Calculated properties

HSE06 on r2SCAN geometries run on a-InGaZnO (In:Ga:Zn = 1:1:2), O atom (bonded to 2 Ga and 1 Zn; 3.70 Å from the defect) at interstitial H (charge -1; as a hydroxyl; nearest metals Ga at 2.3 Å, Zn at 2.5 Å, Ga at 2.5 Å, Ga at 2.8 Å and Zn at 3.0 Å) (remark: such values missed their lab check; a learned potential made the glass; metals trap two of the electrons, and in HSE06 such forms are almost never as stable as charge +1; includes a lasting rearrangement of the glass) finished: quadrupole coupling C_Q of ¹⁷O = 5.35 MHz
rev-vdW-DF2 run on amorphous SiO2 slab bearing 4.1 OH per square nanometer of surface, band of the N-C stretch of CH3 bonded to N (mixed with the N-C stretch of CH2 bonded to C and N; the highest in wavenumber of 3 such; one mode per cell) at the reacting site after the step O-H* + Hf(NEtMe)4 → O-Hf(NEtMe)3* + HNEtMe, cell area 1.5 nm² (remark: not checked against measurements; one small patch, and a learned potential made the glass; the product may have lower forms) finished: infrared intensity (per cell, field normal to the surface) = 16 km/mol
r2SCAN on r2SCAN+rVV10 geometries run on a-Zn2SiO4, reaction Zn-O + HCl → Zn-Cl + H-O of one molecule with one Zn-O bond, one 1.92 Å site chosen for low transition-state and product energies, attacked Zn having 4 O nearest neighbours, leaving O having 1 Si and 2 Zn, at angles of 94° and 153° to the bond (remark: the same calculation in r2SCAN+rVV10 missed its lab check on reaction energies; a learned potential made the glass; other bonds change too; the search is unsure in glasses with a metal; the molecule splits at another bond first; the attacked bond doesn't fully break; counted from a lower form of the glass) finished: reaction energy (from the free gas and the empty glass, negative if favourable) = -1.83 eV
TASK on r2SCAN geometries run on P63mc phase of AlN incorporating 1.3×10²¹ As atoms per cm³ in place of 2.78% of its N atoms, periodically repeated neutral dopants, lattice constants fixed at the undoped r2SCAN values, no SOC (remark: not checked against measurements; the valence band edge is ill-defined) finished: shift on doping of the lowest level into which the valence band edge splits = -0.206 eV, spectral weight of the lowest level into which the valence band edge splits = 74 %, shift on doping of the second-lowest level into which the valence band edge splits = 0.788 eV, spectral weight of the second-lowest level into which the valence band edge splits = 23 %
ωB97X-D3(BJ) run on gaseous VH(NHMe)3, name: hydridotris(methylamido)vanadium finished: largest N-V-N angle = 118 degrees
DFT-HSE06 run on cubic AlAs, Al(As) center, total magnetization (μB): 3 for q = +1, 2 for q = 0 (remark: such values missed their lab check) finished: relaxation energy (charge +1, from the geometry of charge 0) = 0.29 eV, Huang Rhys factor (charge +1, from the geometry of charge 0) = 13, effective phonon energy (charge +1, along the +1/0 configuration coordinate) = 21 meV, relaxation energy (charge 0, from the geometry of charge +1) = 0.31 eV, Huang Rhys factor (charge 0, from the geometry of charge +1) = 12, effective phonon energy (charge 0, along the +1/0 configuration coordinate) = 24 meV
ωB97M-V/C-PCM//B3LYP-D4 run on oxidation of the Si-Si bond of Si(SiH3)2F-SiH3 (Si cluster model) by H2O2(aq) with F⁻(aq), stepwise oxidation by 1 molar preassociated etchant with 3 added explicit waters (remark: this method missed its lab check; the change with temperature is unreliable) finished: log10 of the Eyring rate per bond in s⁻¹ (80 °C, 1 mol/L of preassociated etchant) = 4.2
r2SCAN+rVV10//rev-vdW-DF2 run on CH2CH2I(ads) on Rh(111) with an initial acetylacetonate coverage of 1.9 per nm², 1.57 nm² cell, acac: acetylacetonate (remark: the same calculation in rev-vdW-DF2 missed its lab check on clean surfaces; an adsorbed state may be short-lived; the slab's lower magnetic state isn't used) finished: formation energy (against CH4(g), HI(g) and H2(g)) = 0.71 eV
DFT-r2SCAN run on amorphous In-Zn oxide (In:Zn = 5:1), O atom (of a hydroxyl; neighbours In at 2.26 Å (which has 6 O), In at 2.38 Å (6 O), In at 2.46 Å (6 O); H at 0.970 Å; 0.97 Å from the defect) at interstitial H (charge -1; as a hydroxyl; nearest metals In at 2.5 Å, In at 2.5 Å, In at 2.6 Å, In at 2.9 Å and In at 2.9 Å) (remark: not checked against measurements; a learned potential made the glass; the structure isn't a minimum in HSE06; it may ionize in a larger cell; metals trap two of the electrons, and in HSE06 such forms are almost never as stable as charge +1; includes a lasting rearrangement of the glass; without the cell's charged background, about 0.2 eV higher per unit of positive charge; with the core hole its sign may differ) finished: initial-state O 1s binding-energy shift (relative to its element's mean in the defect-free film) = 0.73 eV, initial-state O 1s binding-energy shift (relative to the same atom without the defect) = 0.77 eV
r2SCAN on HSE06 geometries run on cubic Y2O3 (Ia-3, cubic), N(O)-H(i) complex, charge -1, spin 1/2, about C1 symmetry, nucleus: Y with 6 O at 2.27 to 2.35 Å, 3.76 Å from the atom with the most spin (remark: this charge is never the stable one) finished: net spin on the atom (in its Voronoi cell) = 0.137 electrons
r2SCAN+rVV10 run on CF2 on AlN(10-10) capped by one F per surface Al and one H per surface N, adsorbed as the whole molecule, 1.08 per square nanometre (remark: at best metastable, as a reacted form is lower in r2SCAN+rVV10) finished: shortest nonbonded distance from adsorbate C to surface H = 2.45 Å, largest change in C-F bond length on adsorption = -0.009 Å
TASK on r2SCAN geometries run on GaP (space group F-43m) doped with C to 1.5×10²¹ cm⁻³ (6.25% substitution of P), periodically repeated neutral dopants, lattice constants fixed at the undoped r2SCAN values, no SOC (remark: not checked against measurements) finished: energy of the conduction valley at L relative to the band edge (undoped host) = 0.239 eV, change on doping in the energy of the conduction valley at L relative to the band edge = -0.081 eV, energy of the conduction valley at Γ relative to the band edge (undoped host) = 0.808 eV
ωB97X-D3(BJ) run on TiI4 + PH3 → Ti(PH2)I3 + HI (gas-phase protonolysis) finished: activation entropy at 298 K and 1 bar (from separated reactants, singlet path) = -132.6 J/(mol K), zero-point contribution to the activation enthalpy (from separated reactants, singlet path) = -3.4 kJ/mol
DFT-HSE06 run on HfAu3 (Pmmn, orthorhombic), a < b setting (remark: not checked against measurements) finished: ballistic conductance per area (across the (111) plane) = 0.493 ×10¹⁵ S/m², ballistic conductance per area (mean over all planes) = 0.513 ×10¹⁵ S/m²
LDA on r2SCAN+rVV10 geometries run on free-standing HfO2 slab (parent phase: polar orthorhombic Pca21, orientation: (010), cation layers: 6), polar axis c, 2×1 cell, bare, doped with 2 La for Hf and 1 O vacancy per 53 Å² cell, dopants in the outermost cation layer at the face with the higher vacuum level before doping (remark: not checked against measurements; includes a lasting rearrangement of the host) finished: solution energy (taking up hexagonal La2O3 and giving off monoclinic HfO2) = -0.780 eV per La, change on doping in the vacuum-level step (face with the higher vacuum level before doping minus face with the lower vacuum level before doping) = -2.22 eV
G0W0@ωB97X-D3(BJ)//ωB97X-D3(BJ) run on gaseous SiMeF2, name: difluoro(methyl)silicon (remark: not checked against measurements) finished: binding energy of occupied level 13 (counted from the highest, with levels of like energy grouped) = 37.2 eV, binding energy of occupied level 14 (counted from the highest, with levels of like energy grouped) = 37.7 eV
r2SCAN+rVV10 run on bare germanium (001) wafer surface, 2×1 reconstructed, reaction Si4H10(g) → Si2H5* + Si2H5* (dissociative adsorption; the two halves go to facing atoms of two dimer rows) at whichever two nearby dimer atoms give the lowest path (bare Ge and bare Ge), 2.56 nm² surface cell finished: length of the new Si-Ge bond in the product (shorter of two) = 2.38 Å, length of the new Si-Ge bond in the product (longer of two) = 2.40 Å
optB86b-vdW on r2SCAN geometries run on HfC (Fm-3m, cubic), Zn(i) center (remark: not checked against measurements) finished: solution energy (against bulk Zn) = 6.44 eV
rev-vdW-DF2 run on the reaction CF3C(O)O* → CF3CO* + O* on Ir(100) finished: C-O distance in the transition state (breaking bond) = 1.86 Å, magnitude of the transition state's imaginary frequency (rigid slab) = 329 cm-1, net Bader charge on the adsorbate in the transition state = -1.06 e, zero-point correction to the forward barrier = -0.08 eV
RPBE on r2SCAN geometries run on Ni2Si (Pnma, orthorhombic), vacancy-mediated migration of copper, at a Ni lattice site with a paired Ni vacancy, cell axes ordered b < a < c (remark: not checked against measurements) finished: solute-vacancy binding energy (positive if they attract) = 0.08 eV
DFT-r2SCAN run on AlAs (space group F-43m) doped with Sn to 1.4×10²¹ cm⁻³ (6.25% substitution of Al), periodically repeated neutral dopants, lattice constants fixed at the undoped r2SCAN values, no SOC (remark: not checked against measurements) finished: shift of the valence band edge on doping (aligned at the host's cores) = -0.059 eV, spectral weight kept by the valence band edge = 98 %, share of the valence band edge on Sn = 2.0 %, shift of the conduction band edge on doping (aligned at the host's cores) = -0.081 eV, spectral weight kept by the conduction band edge = 98 %, share of the conduction band edge on Sn = 8.6 %
PBE0-D3(BJ)//ωB97X-D3(BJ) run on gas-phase protolysis Pt(CH3)2CpI + HI → Pt(CH3)CpI2 + CH4 (remark: the same calculation in ωB97M-V missed its lab check on transition metals' reaction enthalpies) finished: reaction enthalpy at 298 K = -101.6 kJ/mol
a mean-field microkinetic model on rev-vdW-DF2 (worse than guessing on published processes) run on two-step (AB) thermal ALD of W on single-crystal W(110), A = WO2Cl2, B = CO, doses: 10 Pa for 2 s then 100 Pa for 10 s, with 5 s purges (remark: this model missed its lab check; saturation is unsure, as dense layers rebuild the surface; no growth of W; that may be false, as this functional puts deposition too far uphill) finished: net W growth per cycle (100 °C) = 0.00 atoms/nm²
DFT-r2SCAN run on wurtzite GaN (P63mc), Al on Ga's site next to Be on Ga's site, charge 0, Cs symmetry, local vibrational mode: the 3rd highest of 8, in a phonon gap finished: share of the mode's kinetic energy (on an N 1.72 Å from the defect's Be, the higher in share of 2 such) = 0.30, share of the mode's kinetic energy (on the defect's Be) = 0.24, share of the mode's kinetic energy (on an N 1.73 Å from the defect's Be) = 0.20, share of the mode's kinetic energy (on an N 1.72 Å from the defect's Be, the lower in share of 2 such) = 0.05, angle of the motion from the c axis (for the defect's Be) = 90 degrees
rev-vdW-DF2//r2SCAN+rVV10 run on F-covered monoclinic HfO2(-111), 18.3 F atoms/nm², reaction Hf(PMe3)* + 4 F* → Hf vacancy + HfF4(PMe3)(g) at a top Hf atom (originally bonded to 6 F; already out on the surface, 6.3 Å from its lattice site), 1.31 nm² supercell with the surface rebuilt (remark: not checked against measurements; a state may be metastable; the surface has many rebuilt forms, and lower ones may exist; the surface is metastable, as it has a lower form) finished: desorption energy of the etch product = 2.64 eV
DFT-r2SCAN run on MoSi2 (I4/mmm, tetragonal), cleavage along a (001) plane doped with V at Mo sites, C11b-type structure, V coverage 2.44 nm⁻² (1 per 4 in-plane primitive cells), neutral supercell, cut across a 1.33 Å interplanar gap, both faces Si-terminated, V on the post-cleavage relaxed surface finished: work function (of the face with V) = 4.5 eV
DFT-r2SCAN run on a-InGaZnO (In:Ga:Zn = 1:4:1), O atom (bonded to 3 Ga; 3.99 Å from the defect) at an O vacancy (charge +2; the missing O was bonded to 1 In, 1 Ga and 1 Zn; nearest metals Zn at 2.2 Å, In at 2.4 Å, Ga at 2.7 Å, Ga at 3.2 Å and Ga at 3.8 Å) (remark: not checked against measurements; a learned potential made the glass; without the cell's charged background, about 0.2 eV higher per unit of positive charge; with the core hole its sign may differ) finished: initial-state O 1s binding-energy shift (relative to its element's mean in the defect-free film) = 0.04 eV, initial-state O 1s binding-energy shift (relative to the same atom without the defect) = 0.20 eV
DFT-r2SCAN run on amorphous gallium zinc oxide with an atomic Ga:Zn ratio of 5:1, Ga atom (bonded to 4 O; 2.95 Å from the defect) at interstitial H (charge +1; as a hydroxyl; nearest metals Ga at 2.3 Å, Zn at 2.3 Å, Ga at 2.7 Å, Ga at 3.0 Å and Ga at 3.6 Å) (remark: not checked against measurements; a learned potential made the glass; without the cell's charged background, about 0.2 eV higher per unit of positive charge; with the core hole its sign may differ) finished: initial-state Ga 1s binding-energy shift (relative to its element's mean in the defect-free film) = 0.12 eV, initial-state Ga 1s binding-energy shift (relative to the same atom without the defect) = -0.13 eV
transition-state theory on RPBE//r2SCAN+rVV10 run on Si(110) surface with each topmost Si atom bonded to one H atom, etch step H2O2(g) → H2O (near the surface, with no covalent bond to it) + O (on the site's own Si and its neighbour Si), with the surface's Si-Si (the named bond) parted (the first reaction of H2O2 near the Si-Si chain bond of (*Si)(*SiH)2SiF), 1.25 nm² surface cell (remark: r2SCAN+rVV10 missed its lab check on barriers; another bond may react more easily) finished: log10 of the rate of crossing the barrier in s⁻¹ (from the gas at 1 Torr, per free site, 25 °C) = -10.3, log10 of the rate of crossing the barrier in s⁻¹ (from the gas at 1 Torr, per free site, 250 °C) = -4.9, log10 of the rate of crossing the barrier in s⁻¹ (from the gas at 1 Torr, per free site, 600 °C) = -1.8
PBEsol ΔSCF on r2SCAN+rVV10 geometries run on clean monoclinic HfO2(-111) surface, I atom (in I3Si; bonded to Si, and to Hf of the surface; one of 2 alike) of reacted SiI4 (split into I3Si (on Hf and O) and I (on Hf)), at a coverage of 0.76/nm² (remark: not checked against measurements; other products may be lower) finished: core-level I 3d5/2 binding-energy shift (relative to I bonded to Si in gaseous SiI4) = -0.57 eV
binary-encounter-Bethe (BEB) theory on G0W0 levels//ωB97X-D3(BJ) run on gaseous Pd(OH), name: hydroxopalladium (remark: not checked against measurements) finished: electron-impact ionization rate coefficient (Maxwellian electrons, kT = 2 eV) = 4.2e-16 m³/s, electron-impact ionization rate coefficient (Maxwellian electrons, kT = 3 eV) = 3e-15 m³/s, electron-impact ionization rate coefficient (Maxwellian electrons, kT = 5 eV) = 1.6e-14 m³/s, electron-impact ionization rate coefficient (Maxwellian electrons, kT = 10 eV) = 7.3e-14 m³/s
r2SCAN+rVV10 run on Nb/NiAl(110) (single adatom, bare surface) finished: distance to the nearest Ni atom (at its lowest site) = 2.32 Å, height above the clean surface's outermost atom (at its lowest site) = 1.53 Å, Bader charge (at its lowest site) = -0.10 e, magnitude of its Hirshfeld spin moment (at its lowest site) = 0.00 μB